Computed values

r²SCAN+rVV10 predicts that tetragonal antiperovskite Li2(OH)Cl has a mean atomic volume of 11.2 A^3/atom.

r²SCAN predicts that Ca2AuZn4Ge3 (P-4m2) has a calculated band-gap energy (incl. SOC) of 0.00 eV.

r²SCAN+U+rVV10 predicts that Ag3NiBr8 (C2/m) has an average Bader charge of Ag of 0.64 e, an average Bader charge of Ni of 1.02 e and an average Bader charge of Br of -0.37 e.

r²SCAN predicts that LuNiGa (Pnma) has a mean atomic volume of 16.8 A^3/atom.

r²SCAN predicts that tetragonal HfSiP (P4/nmm) has a λ at the reflectance dip of 680 nm and a reflectance R(λ_dip) of 37 %.

r²SCAN gives ScZrIrAg (F-43m) a formation enthalpy of -0.58 eV/atom.

r²SCAN+rVV10 shifted to the HSE06 gap predicts that monoclinic NaTcBr5 (C2/c) has a principal index of refraction at λ = 589 nm with vibration direction 53° from c of 2.58, a refractive index at 589 nm for light polarized along b of 2.74 and a principal refractive index at 589 nm (36° from a) of 2.96.

r²SCAN predicts that BaMgIrZn2 (P4/mmm) has a L* of 64, a color coordinate a* of -3, a CIE 1976 b* coordinate of -4 and a CIELAB chroma C* of 5.

r²SCAN+rVV10 predicts that monoclinic Sr3Ce2ThAs6 (C2/m) has an average Bader charge of Sr of 1.43 e, an average Bader charge of Ce of 1.68 e, an average Bader charge of Th of 2.01 e and an average Bader charge of As of -1.61 e.

r²SCAN+U gives rhombohedral FeVF6 (R-3) a mean Fe Bader volume of 7.3 Å^3, a mean V Bader volume of 7.6 Å^3 and a mean F Bader volume of 14.2 Å^3.

r²SCAN shifted to the HSE06 gap gives rhombohedral CuMgF6 (R-3) a calculated E_onset − Eg of 0.06 eV, an optical absorption edge at 10 μm⁻¹ (direct transitions only) of 2.17 eV, an α at 589 nm (direct transitions only) of 0.21 per μm and an ideal solar cell efficiency η (thickness L = 0.5 μm, direct absorption) of 21.0 %.

r²SCAN+rVV10 shifted to the HSE06 gap gives monoclinic C14H12BrNO (P21) an optical absorption edge at 1 μm⁻¹ (direct transitions only) of 3.87 eV, a calculated E_onset − Eg of 0.10 eV, an optical absorption edge at 10 μm⁻¹ (direct transitions only) of 3.95 eV, an α at 589 nm (direct transitions only) of 0.00 per μm and an ideal solar cell efficiency η (thickness L = 0.5 μm, direct absorption) of 0.1 %.